At the r2SCAN level, HoSb2O4I (P4/mmm) shows an E$_{f}$ of -2.1 eV/atom.